Simulation summary

Formula, Symmetry, System, Theory, Result
CrVAs2, P-3m1, -, PET-OMat-S (machine-learned potential), elastic constant C44 131.2 GPa; Poisson's ratio (Hill average) 0.192; longitudinal speed of sound in a polycrystal 4.781 km/s; transverse speed of sound in a polycrystal 2.951 km/s; elastic Debye temperature 385.9 K
Ga3AlAs2Sb2, Pmm2, -, GGA-PBE, lattice constant a 4.236 Å; lattice constant b 4.242 Å; lattice constant c 11.96 Å; density 4.864 g/cm³; mean distance to the nearest neighbour 2.563 Å
Li2AgAu, Fm-3m, -, PET-OMat-S (machine-learned potential), formation energy -0.4 eV/atom
GaLuO3, R32, -, r2SCANh, calculated band gap 4.3 eV
CaGa2S4, Cccm, -1.5% uniaxial strain along [100], PET-OMAD-S (machine-learned potential), "energy relative to the unstrained cell 1.738 meV/atom; uniaxial stress, positive in tension -1.728 GPa"
HfPbGeSiO8, P-1, -, PET-MAD-S 1.6 (machine-learned potential), lowest optical phonon at the zone centre (negative if imaginary) 77.01 cm⁻¹
HfTi3O8, Pm, -, GW (G₀W₀@PBE), calculated band gap 5.0 eV
SnGePb4, P3m1, at 0.5 GPa, GGA-PBE, density of states within about 0.2 eV of the Fermi level 0.213 states/eV per atom